First-principles data

PET-OMat-S+D3(BJ) (machine-learned potential) predicts that InN₂Sc (R3m) has an elastic stiffness coefficient c44 of 35.48 GPa, an isotropic Poisson ratio (VRH) of 0.344, a longitudinal wave velocity of the polycrystalline aggregate of 6.123 km s⁻¹, a transverse wave speed cT in a polycrystalline solid of 2.983 km s⁻¹ and an elastic Debye temperature θD of 404.5 K.